- the gas-phase protolysis SiF2(OH)2 + H2O → SiF(OH)3 + HF: ωB97X-D3(BJ) first reactant's reacting Si–F bond length 1.58 Å, Mayer's bond order for the reacting silicon-fluorine bond in the first-listed reactant 1.16, Si partial charge in the first reactant (Hirshfeld scheme) 0.62 e, bond distance d(H–O) (reactant 2, reacting bond) 0.96 Å, MBO of the reacting H–O bond in reactant 2 1.00